DFT results

compound, symmetry, system, theory, remark, result
amorphous TiO2 with 4.1 OH/nm², -, "reaction Ru(tmm)(CO)3 → Ru(tmm)(CO)2* + CO (Ru(tmm)(CO)3 = tricarbonyl(trimethylenemethane)ruthenium) at a full inhibitor layer of aniline (bound by aniline + OH* → C6H6N* + H2O; 2.7 per nm²), less one molecule per cell,, 1.46 nm² cell", HSE06-D3(BJ)//r²SCAN+rVV10, not checked against measurements; an unconfirmed saddle; one patch of a glass that a learned potential made, "energy of the transition state with respect to the separated reactants 0.75 eV; energy barrier with respect to the adsorbed state 1.60 eV; TS energy on the inhibited surface relative to that on the uninhibited surface, each at its best site -0.05 eV"
near-interface oxygen vacancy in a-Al2O3/a-InGaZn4O7, -, "6.4 Å into the amorphous InGaZn4O7 from interface 1, at a site bonded to 1 Ga + 1 In + 2 Zn", DFT-HSE06, one site in one model, "total spin magnetic moment (q = +1) 1 Bohr magnetons; d(Zn–Zn), shortest across the vacancy in the +1 charge state 3.10 angstrom; peak single-atom spin from Hirshfeld population analysis, on In, in the +1 charge state 0.35 Bohr magnetons"
alpha-Al2O3, R-3c, "vacancy of O, net spin 1 μB at charge +1 and 0 μB at charge 0", DD-r²SCAN, such values missed their lab check, "vertical photoluminescence energy for electron capture at charge +1 3.19 eV; vertical optical ionization energy, electron to the conduction band, initial charge state 0 6.60 eV; vertical PL energy, valence band hole captured by the defect at q = 0 3.55 eV; optical ionization energy (vertical) for hole detrapping from charge +1 6.96 eV"
the reaction TaF5(g) + 5 [Al(CH3)2Cl]2(g) → Ta(s) + 5 Al(CH3)2F(g) + 5 Al(CH3)Cl2(g) + 5 CH3(g), -, -, ωB97M-V with measured sublimation enthalpies, this method missed its lab check, reaction enthalpy ΔH at T = 298 K 14.06 eV
melt-quenched amorphous InGaZnO4 (quench rate 270 K/ps), -, "Zn atom (bonded to 4 O; 3.85 Å from the defect) at an O vacancy holding one H (charge -1; as H on metal; the missing O was bonded to 2 In and 2 Ga; nearest metals Ga at 1.8 Å, Ga at 2.3 Å, In at 2.5 Å, Zn at 3.4 Å and In at 3.5 Å)", DFT-r2SCAN, "such values missed their lab check; a learned potential made the glass; the structure isn't a minimum in HSE06; it may ionize in a larger cell; metals trap two of the electrons, and in HSE06 such forms are almost never as stable as charge +1; includes a lasting rearrangement of the glass", C_Q (e²qQ/h) of ⁶⁷Zn 19.4 MHz; quadrupolar asymmetry parameter η_Q 0.65
the gas-phase ion-pair formation e⁻ + RuOCl → RuO⁺ + Cl⁻ + e⁻, -, -, B2GP-PLYP-D3(BJ)//ωB97X-D3(BJ), not checked against measurements; a ground state's spin is unsure, thermochemical threshold at 0 K 8.52 eV
a free-standing (011) film of 6 cation layers cut from polar orthorhombic (Pca21) ZrO2, -, "polar axis c, 1×2 cell, with 1 × (O²⁻ added on the positive face and O²⁻ taken off on the negative face) per 76 Å² cell", LDA on r²SCAN+rVV10 geometries, "not checked against measurements; rough, as the bare film leaves this phase", energy change relative to the bare film per pair of surface charges added (negative = favorable) 2.797 eV
gas-phase dissociative ionization e⁻ + MoEtCl4 → MoEtCl3 + Cl⁺ + 2 e⁻, -, -, ωB97M-V//ωB97X-D3(BJ), not checked against measurements, thermochemical threshold at 0 K 15.04 eV